ordered Hf0.25Ti0.75N [Cmmm], dilute Br dopant by r²SCAN → E_sol(Br_N) 3.32 eV, ΔH_sol(Br on N site) at saturation 5.21 eV, Br_N defect relaxation volume ΔV_rel 16.3 Å3